Computed values

* SnIn2Ba2 (C2/m): r2SCAN rigidity modulus 19.4 GPa, modulus of elasticity 47.7 GPa, Poisson's ratio 0.23, ρ_calc 5.46 g/cm^3, modulus of hydrostatic compression 28.9 GPa, universal anisotropy index (5G_V/GR + KV/KR − 6) 0.52
* In2KRbCl4 (P2/m): r2SCAN+rVV10 energy above hull (E_hull) 100 meV atom⁻¹, cohesion energy 3.13 eV per atom, ρ_calc 3.18 g/cm^3
* FeHP2O7 (P21/c): r2SCAN+U rigidity modulus 37.7 GPa, modulus of elasticity 82.8 GPa, Poisson's ratio 0.10, ρ_calc 3.07 g/cm^3, modulus of hydrostatic compression 29.4 GPa, universal anisotropy index (5G_V/GR + KV/KR − 6) 1.0
* Mn3Al2Ge (Cmmm): r2SCAN volume scaling exponent of the magnetic moment 0.88, modulus of hydrostatic compression 103 GPa
* CoK2Cl4 (P21/c): r2SCAN+U+rVV10 hole eff. mass (b direction) 48 m0, hole effective mass at 5° from [10−1] 48 m0
* PuCaKF6 (P-31c): r2SCAN+U opposite-spin valence band edge below the VBM 4.35 eV, energy of the other spin channel's band edge above the conduction band minimum 0.79 eV
* Ni2HfLa (P4/mmm): r2SCAN calculated VBM–CBM gap 0.00 eV
* beta-Sn (I41/amd): r2SCAN spectral width of the indefinite-permittivity range 0.00 eV, mean interband ε″ (800–2500 nm) 45
* Bi2Sc2Rb2S (I4/mmm): r2SCAN+rVV10 optical reflectivity R at 450 nm 38 %, optical reflectivity R at 550 nm 37 %, optical reflectivity R at 633 nm 31 %, optical reflectivity R at 650 nm 32 %
* ordered BeTe0.5Se0.5 (I-42d): r2SCAN shifted to the HSE06 gap lowest photon energy with direct absorption coefficient α_dir ≥ 1 μm⁻¹ 4.14 eV, calculated offset of the absorption onset above the band gap 1.19 eV, lowest photon energy with direct absorption coefficient α_dir ≥ 10 μm⁻¹ 4.83 eV, direct optical absorption coefficient α at λ = 589 nm 0.00 per μm, photovoltaic efficiency limit of a 0.5 μm film from direct optical transitions 0.0 %
* InY2K3Se6 (C2/m): r2SCAN+rVV10 principal EFG component Vzz at the Y site 1.42 ×10²¹ V/m², Y-site field-gradient asymmetry parameter 0.00, principal EFG component Vzz at the In site -0.192 ×10²¹ V/m², In-site field-gradient asymmetry parameter 0.18, In NQCC (absolute value) 3.59 MHz, max. NQR freq. (In) 0.597 MHz
* VTi3O8 (C222): r2SCAN+U shortest V–O distance 1.90 Å, shortest Ti–O distance 1.94 Å
* PtK2H4 (P42/mnm): r2SCAN density of states effective mass for electrons 1.9 m0, CB effective density of states at 300 K 6.6e+19 per cm³, energy separation to the next conduction band 0.24 eV, hole effective mass mh* 25 m0, valence-band density-of-states effective mass 26 m0, Nv at 300 K 3.3e+21 per cm³
* demicheleite-(Br) (BiSBr) (Pnma): r2SCAN+rVV10 VB1–VB2 splitting 0.00 eV
* V2Ba3O3S4 (P63): r2SCAN hole eff. mass (c direction) 0.76 m0
* Na2Sn3I8 (C2/m): r2SCAN+rVV10 volume per atom 39.7 A^3/atom